Computed values

According to HSE06+D3, Br2 Ga1 I1 (space group P-1, #2) (at 4 GPa) has a cell volume per atom of 29.0 A^3/atom.